Computed values

| Formula | Space group | Case | Functional | Remark | Result |
|---|---|---|---|---|---|
| tetragonal Ag3CuAl3 | I4mm, tetragonal | - | MACE-MPA-0 (machine-learned potential) | doubtful: it relaxed to a cell whose proportions differ from the given one's by over 8% | volume per atom 15.8 A^3/atom |
| rhombohedral WMoS2Te2 | R3m, rhombohedral | S-site Br (Br_{S}) (next to 3 Mo), substituted fraction x = 1/8 | r²SCAN+rVV10 | - | substitution energy 1.02 eV |
| orthorhombic HfTi2C | Cmmm, orthorhombic | (100) surface plane, t_film = 9.2 Å | HSE06 hybrid DFT | - | theoretical band gap 0.00 eV |
| Y2CuAl3 | P3m1 | - | r²SCAN+D3(BJ)-ATM | - | formation energy per atom -0.48 eV per atom |
| hexagonal Co3Si | P63/mmc, hexagonal | Co-site Rh (Rh_{Co}), substituted fraction x = 1/18 | DFT (PBEsol) | - | substitution energy 0.13 eV |
| orthorhombic Nb6Mn5Ru | Immm, orthorhombic | (001) surface plane, t_film = 19.4 Å | DFT (PBEsol) | - | theoretical band gap 0.00 eV |
| orthorhombic Tl2PdClBr3 | Amm2, orthorhombic | (010) surface plane, t_film = 10.1 Å | HISS | - | theoretical band gap 2.86 eV |
| monoclinic Hf3Zr2S8Te2 | Cm, monoclinic | 2D sheet, 1-layer | rVV10 | - | energy of cleavage 0.34 J/m2 |
| triclinic In4Ga4As3Sb5 | P1, triclinic | - | TM | - | theoretical occupied-unoccupied gap 0.000 eV |
| tetragonal TiCrIr6 | P4/mmm, tetragonal | Ir-site Ru (Ru_{Ir}) (site 2 of 2), substituted fraction x = 1/24 | r2SCAN meta-GGA | doubtful | average DOS within approximately ±0.4 eV of the Fermi level 0.757 states/eV per atom; degree of spin polarisation around EF 25.54 %; total spin magnetic moment of the cell 3.935 μB; largest on-site spin moment 2.219 μB |
| monoclinic Ag2GeS3 | Cm, monoclinic | Ge-site Be (Be_{Ge}), substituted fraction x = 1/6 | r²SCAN+D3(BJ)-ATM | doubtful | total spin magnetic moment of the cell 0.434 μB; largest on-site spin moment 0.051 μB |
| monoclinic CdZnSeTe | Cc, monoclinic | (010) surface plane, t_film = 17.2 Å | r2SCAN meta-GGA | - | γ_surf 0.33 J/m2 |
| hexagonal Ti4SbN2S | P-6m2, hexagonal | neutral N monovacancy (V_{N}), 32-atom supercell | DFT (PBEsol) | - | average DOS within approximately ±0.4 eV of the Fermi level 0.593 states/eV per atom |
| WAl12 | Im-3 | V substituting for W, 1 in 4 | r²SCAN+SOC | doubtful | average DOS within approximately ±0.4 eV of the Fermi level 0.354 states/eV per atom |
| LaTa2Ir2 | I4/mmm | neutral La vacancy, 25-atom cell | DFT (PBEsol) | - | average DOS within approximately ±0.4 eV of the Fermi level 0.617 states/eV per atom |
| monoclinic Zn3SSe2 | Cc, monoclinic | (010) surface plane, t_film = 11.8 Å | DFT (PBEsol) | - | ionization potential (IP) 5.74 eV |